DFT results

At the r2SCAN level, CdSnO3 (space group R3c) shows a formation energy from the elements of -1.63 eV atom⁻¹.

According to r2SCAN, BiNbSe2 (space group P63/mmc) has a formation energy from the elements of -0.74 eV atom⁻¹.